DFT results

formula  symmetry  system  theory  result  lab value
Li2SrPbAs2  P-3m1  -  HSE06  ρ_calc 5.582 g/cm³; average nearest-neighbor distance 2.800 angstrom; a-axis length 4.508 angstrom; c 7.752 angstrom; average nearest-neighbor distance at the 10-coordinate As site 3.079 angstrom  -
La2RuAg  P2_1/m  -  r²SCAN  ρ_calc 7.616 g/cm³; average nearest-neighbor distance 2.847 angstrom; a-axis length 6.277 angstrom; b lattice parameter 4.327 angstrom; c 8.389 angstrom; angle β between the conventional lattice vectors a and c 111.3 degrees  -
MgAl2O4 spinel  Fd-3m  -1% uniaxial strain along [110]  r²SCAN  ρ_calc 3.594 g/cm³; average nearest-neighbor distance 1.915 angstrom; shortest bond length from O to its first coordination sphere 1.910 angstrom; longest O–X distance (X = first-shell neighbor) 1.940 angstrom; average transverse strain 0.262 %  unstrained MgAl2O4 (spinel, Fd-3m): density = 3.55 g/cm³ (given as specific gravity)
SrMgBeN2  I4mm  -  r²SCAN  ρ_calc 3.384 g/cm³; average nearest-neighbor distance 1.831 angstrom; a-axis length 3.608 angstrom; c 11.23 angstrom; average nearest-neighbor distance at the 2-coordinate Be site 1.529 angstrom  -
Mg2AlGeP  P2_1/m  -  r²SCAN  ρ_calc 2.994 g/cm³; average nearest-neighbor distance 2.504 angstrom; a-axis length 6.607 angstrom; b lattice parameter 3.878 angstrom; c 7.773 angstrom; angle β between the conventional lattice vectors a and c 93.62 degrees  -
CaMg3PAsI2  Pm  -  PBEsol  ρ_calc 3.870 g/cm³; average nearest-neighbor distance 2.756 angstrom; a-axis length 7.073 angstrom; b lattice parameter 4.103 angstrom; c 7.366 angstrom; angle β between the conventional lattice vectors a and c 108.4 degrees  -
K2PbSnP2  P3m1  -  r²SCAN  ρ_calc 4.235 g/cm³; average nearest-neighbor distance 2.857 angstrom; a-axis length 4.080 angstrom; c 12.68 angstrom; average nearest-neighbor distance at the 3-coordinate P site 2.687 angstrom  -
MoTaC2  P6_3/mmc  -  r²SCAN  ρ_calc 11.38 g/cm³; average nearest-neighbor distance 2.220 angstrom; a-axis length 2.989 angstrom; c 11.35 angstrom; average nearest-neighbor distance at the 6-coordinate Ta site 2.263 angstrom  -